DFT results

Q: What does HSE give for B on S's site in Ge4Se3S (P-1) (an ordered alloy)?
A: The shortest B–Ge bond length, q = +1 is 2.01 Å, the displacement of B from the lattice site in charge state +1 is 1.13 Å, the shortest B–Ge bond length, q = -1 is 2.10 Å, the displacement of B from the lattice site in charge state -1 is 0.24 Å, the shortest B–Ge bond length, q = -2 is 2.10 Å and the displacement of B from the lattice site in charge state -2 is 0.21 Å.

Q: What does DD-RSH-CAM give for selenium-site boron (BSe) in alpha-GeSe (remark: this charge state isn't settled)?
A: The shortest B–Ge bond length, q = -3 is 2.07 Å and the displacement of B from the lattice site in charge state -3 is 0.30 Å.

Task: estimate the r²SCAN result for the boron interstitial (B_{i}) in α-Ge (remark: the guest may have taken a host atom's site).
Answer: shortest B–Ge bond length, q = +1 2.16 Å